Simulation summary

| formula | space group | system | functional | remark | result | experiment |
|---|---|---|---|---|---|---|
| BaBe2N2 | I4/mcm | - | HSE06 | - | calculated largest E$_g$ near the Fermi energy 2.336 eV; calculated HOMO-LUMO gap 2.336 eV | - |
| stannite-type copper zinc germanium selenide | - | Fe substitutional on Cu, 1-in-8 replacement | HSE06 | doubtful: the moment doesn't fit the electron count, so bands are partly filled on this k-mesh | calculated largest E$_g$ near the Fermi energy 0.614 eV; calculated HOMO-LUMO gap 0.000 eV; net magnetic moment of the simulation cell (spin only) 3.75 μ_B; maximum local spin moment 3.508 μ_B | undoped Cu2ZnGeSe4 (tetragonal): band gap = 1.63 eV |
| Hg$_3$Zn$_2$Te$_5$ | C2, #5 | Ga substitutional on Hg (site 2 of 2), 1-in-9 replacement | HSE06 | - | calculated largest E$_g$ near the Fermi energy 0.642 eV; calculated HOMO-LUMO gap 0.000 eV | - |
| beta-osmium tetraphosphide | P$\bar{1}$, #2 | Si substitutional on P (site 4 of 6), 1-in-36 replacement | HSE06 | doubtful: the cell isn't fully relaxed | calculated largest E$_g$ near the Fermi energy 1.615 eV; calculated HOMO-LUMO gap 0.000 eV | undoped OsP4 (h, triclinic, P-1): band gap = 0.6 eV (powder, 450 to 500 K, thermal gap, twice the resistivity activation energy, resistivity vs temperature) |